Simulation summary

formula  symmetry  case  theory  remark  result
alpha-Al2O3  R-3c  Pb on Al's site, net spin 0 μB at charge +1 and 1 μB at charge 0  DFT-HSE06  such values missed their lab check  emission FWHM at 0 K for electron capture in charge state +1 0.69 eV; emission FWHM at 0 K for hole capture in charge state 0 0.64 eV
substitutional W on Al sites at the θ-CuAl2 (112)[1-10] symmetric tilt boundary  -  number of solute atoms per unit GB area = 1.21 nm⁻²  DFT-r2SCAN  not checked against measurements; may include another fault beside the boundary; a lower structure may exist  minimum E_seg with respect to an equivalent bulk CuAl2 site (negative if bound) -0.65 eV
monoclinic indium gallium zinc oxide  P2/m, no. 10  nitrogen replacing oxygen adjacent to lithium replacing zinc (N_O–Li_Zn), cation-ordered structure, O site coordinated by 2 Ga + 2 Zn (mean distance 2.03 Å), total magnetic moment 1 μB for q = +1 and 0 μB for q = 0  DD-r2SCAN  one charge is never the lowest (negative U)  mass-weighted structural difference ΔQ = (Σ m_i ΔR_i²)^½ between charge states +1 and 0 3.33 amu^½ Å; maximum ionic displacement between the +1 and 0 charge states 0.23 angstrom
α-cristobalite SiO2(101) with a single-silanol density of 4.9 nm⁻²  -  band of the C-C stretch of CH bonded to two C and Ru (mixed with the bend of CH bonded to two C and Ru; the higher in wavenumber of 2 such; 2 modes per cell) at the reacting site before the step O-Ru(C5H5)* + H2O + H2O → O-Ru(OH)* + CpH + H2O (earlier: RuCp2 binds at O-H and loses Cp as CpH), simulation cell of 1.6 nm²  rev-vdW-DF2  not checked against measurements  IR band intensity per simulation cell (electric field along the surface normal) 0.7 km/mol
SiHCl3* dissociation into SiCl3* and H* on Si-terminated TaSi2(10-12) with 7.9 preadsorbed Br atoms per nm²  -  A = 1.53 nm²  harmonic transition-state theory on r2SCAN+rVV10//rev-vdW-DF2  the same calculation in rev-vdW-DF2 missed its lab check on clean surfaces' barriers; the layer has a lower arrangement that the search missed; the barrier may be too high, as the path starts above the reactants' lowest state; the surface itself rearranges; the layer rearranges into a higher form than its reference, and a lower one may exist; may include a further rebuilding of the surface; may be too fast, as any rise to the separated fragments isn't counted  log10 of the reactive sticking coefficient at 300 °C, neglecting site blocking by the layer -22.4
clean Al(110) + 8.9 F/nm²  -  recoil ejection of AlF from the surface, kick along the outward normal to the group AlF as a whole, which has 4 Al-F and 1 Al-Al bonds to the surface and whose Al lies 1.43 Å below the highest atom, 0.90 nm² cell at 0 K  PBEsol on r2SCAN geometries  the same calculation in r2SCAN missed its lab check on differences between elements' cohesive energies  frozen-fragment dissociation energy for loss of neutral AlF 7.80 eV
transition state of the gas-phase abstraction MoO2(acac)2 + OH → MoO2(CH3C(O)CHC(CH2)O)(acac) + H2O  -  doublet path; acac: acetylacetonate  ωB97X-D3(BJ)  -  breaking C–H bond length 1.22 angstrom; Mayer bond order for the C-H bond being cleaved 0.67; length of the forming O–H bond 1.32 angstrom; Mayer bond order of the incipient O···H bond 0.36
bare HfO2(001) (monoclinic, rearranged, 8.5 HBr adsorbed per nm²)  -  removal of one surface atom as H2O(g), cell area 1.05 nm²  RPBE//r2SCAN+rVV10  not checked against measurements; a rebuilt layer, which a real surface needn't reach; an upper bound  ΔE_removal at the most favorable site found, with any ligands drawn from the surface 0.18 eV
ordered Hf0.5Zr0.5O2  Pc, no. 7  tantalum replacing hafnium (Ta_Hf), polar orthorhombic phase, Hf and Zr in alternate (001) planes, charge 0, spin 1/2, about C1 symmetry, nucleus: O with 1 Ta at 2.12 Å, 2 Zr at 2.15 to 2.25 Å and 1 Hf at 2.25 Å, 2.12 Å from the atom with the most spin  PBEsol on HSE06 geometries  -  a_iso(¹⁷O) 1.50 MHz; electron–nuclear dipolar coupling constant T for ¹⁷O (A∥ = A_iso + 2T) -3.19 MHz; ¹⁷O NQCC 0.93 MHz; net unpaired spin inside the atomic Voronoi polyhedron 0.039 electrons
interstitial Sr atom in sp²-bonded a-BN  -  total cell charge 0, mean over cells of the lowest-energy site  DFT-r2SCAN  not checked against measurements; the glass is a bond-switching model; charge or spin leaves the guest in some cells; the glass settled further in some cells  formation energy in the Sr-rich limit (bulk Sr reference) -2.26 eV; formation energy with μ_Sr set to the energy of an isolated Sr atom -4.09 eV
second intermediate in the aqueous cleavage of the Ta-O bond of TaO(OH)2-OTaO(OH)2 (a cluster model of Ta2O5) by HO2⁻ (keeping its O-O bond)  -  3 further explicit waters, etchant at 1 mol/L, a path on which the metal first binds the new group; at this point: with the bond whole and a new group other than water on the metal  ωB97M-V/SMD//B3LYP-D4  -  bond order (Wiberg) of the Ta–O linkage to the departing fragment 0.69
Cu2O(111) slab with 4.8 HBr per nm² adsorbed on its originally bare surface  -  cell area 1.24 nm²  rev-vdW-DF2//r2SCAN+rVV10  a rebuilt layer, which a real surface needn't reach  vacuum potential energy step change from the unmodified surface, relative to the deep-slab potential 0.60 eV
adsorbed fluorine atom on freestanding single-layer WSe2 (2H phase) under a biaxial tensile strain of 4%  -  -  DFT-HSE06  such values missed their lab check  acceptor ionization energy (0/-) 0.83 eV; (0/-) thermodynamic transition level below the conduction band edge 0.65 eV; charge-state transition energy E(0/-1) on the absolute vacuum scale -4.76 eV
diffusion of the pair of substitutional Ti and a vacancy on Si sites in bulk C11b WSi2  -  -  DFT-r2SCAN  not checked against measurements  energy barrier for migration 1.25 eV
bare RuAl(110)  -  ordered monolayer of the sulfonic acid C6H6O3S (R-SO3H → RSO3* + ½ H2, R = phenyl)  BEEF-vdW on rev-vdW-DF2 geometries  not checked against measurements; r2SCAN+rVV10's magnetism here may be an artefact; a small difference, which magnifies errors; at one density or more, a ring has leant over, and binds through its carbons  energy change per molecule added on taking the packing density from 3.19 to 3.99 per nm² (negative if energy is released) -3.2 eV
RuSi  Pm-3m  V migration by the vacancy mechanism, on Si's site, paired with a vacancy of Si, rich limits set by the pure elements or spontaneous vacancies, ignoring other compounds  PBEsol on r2SCAN geometries  the same calculation in r2SCAN missed its lab check; the lone guest isn't fully relaxed; a moment differs between the k-meshes; diffusion in real samples may be far faster  activation energy of diffusion with equilibrium vacancies, Ru-rich 3.77 eV; activation energy of diffusion with equilibrium vacancies, Si-rich 4.69 eV
SiH2Cl adsorbed on Si-terminated CoSi2(111) precovered with 3.4 ethylcyclopentadienyl (EtCp) per nm²  -  A = 1.49 nm²  rev-vdW-DF2  the layer has a lower arrangement that the search missed  net Bader charge of the adsorbate -0.18 e; ΔΦ (after minus before adsorption) 0.37 eV; ω_max of the adsorbate (harmonic) 2213 cm^-1
acid hydrolysis of the Si–Cl bond in Si(SiH3)3–Cl (a cluster model of halogen-etched silicon) by H3O⁺ in aqueous solution  -  no-adduct direct mechanism, +1 explicit H2O, 1 M etchant  r2SCAN-D4/SMD//B3LYP-D4  this method missed its lab check; no saddle was found, so a constrained structure stands in for it; with so few waters the separated reactants lie too high, so the etchant seems too reactive  Gibbs energy at 25 °C of the activated complex (forming Si···O, breaking Si···Cl) minus that of the isolated reactants 120.9 kJ/mol
Si-Si bond oxidation of Si(OH)3-Si(SiH3)2GeH3 (SiGe cluster model) by peracetic acid in aqueous solution  -  3 additional explicit water molecules, 1 M etchant, stepwise oxidation  ωB97M-V/C-PCM//B3LYP-D4  this method missed its lab check; the change with temperature is unreliable  log10 of the reaction rate per bond in 1/s from the Eyring equation at 80 °C with 1 M etchant -0.4
W at the Cu/TiN coincidence phase boundary with (111) planes facing each other and Ti-terminated TiN  -  interfacial solute density of one atom per 0.66 nm², 4:3 surface cells in coincidence at 30°, TiN side strained by -2.4% and -2.4%  DFT-PBEsol  not checked against measurements; an idealized interface, with no sites tried inside the TiN  ΔE_seg for the most stable segregation site, bulk Cu substitutional reference (negative = attractive) -0.83 eV
amorphous In-Ga-Zn-O (In:Ga:Zn = 10:1:1)  -  O atom (bonded to 4 In; 3.78 Å from the defect) at interstitial H (charge -1; as a hydroxyl; nearest metals In at 2.6 Å, In at 2.6 Å, In at 2.8 Å, In at 2.9 Å and Zn at 2.9 Å)  LAK on r2SCAN geometries  such values missed their lab check; a learned potential made the glass; metals trap two of the electrons, and in HSE06 such forms are almost never as stable as charge +1; includes a lasting rearrangement of the glass  NQCC C_Q for ¹⁷O -1.91 MHz
Si-site N complexed with H in the vicinity of the Si(001)–Si4O5N2 interface  -  7.3 Å from interface 1 on the Si side  DFT-HSE06  one site in one model; shallow levels aren't counted; the passivant doesn't stay bonded at the defect  Fermi-level-independent charge state within the band gap of Si 0.00 e
a-GaZnO (Ga:Zn = 1:1)  -  O atom (neighbours Ga at 1.79 Å (which has 4 O), Ga at 1.81 Å (5 O), Zn at 2.03 Å (4 O)), quenched sample no. 3, free of defects  DFT-r2SCAN  not checked against measurements; a learned potential made the glass  initial-state oxygen 1s core-electron binding energy minus its mean value in the film without defects -0.81 eV
a-InZnO (In:Zn = 1:2)  -  O atom (bonded to 2 In and 2 Zn; 3.09 Å from the defect) at an O vacancy (charge +2; the missing O was bonded to 1 In and 3 Zn; nearest metals Zn at 1.8 Å, In at 2.5 Å, Zn at 2.5 Å, Zn at 2.6 Å and In at 3.3 Å)  LAK on r2SCAN geometries  such values missed their lab check; a learned potential made the glass; includes a lasting rearrangement of the glass  NQCC C_Q for ¹⁷O 1.36 MHz